{"compound": "Sr4Nd4N2H7F7", "space_group": "F-43m", "method": "DFT (r2SCAN)", "density ρ [g/cm³]": 4.93, "formation energy ΔEcp relative to the most competing phases [meV/atom]": 124}
{"compound": "Ta5Ge", "space_group": "P21, no. 4", "method": "DFT (r2SCAN)", "density ρ [g/cm³]": 15.42, "formation energy ΔEcp relative to the most competing phases [meV/atom]": 59, "cohesive energy Ec [eV atom⁻¹]": 7.44, "N(EF) [per eV per atom]": 0.68}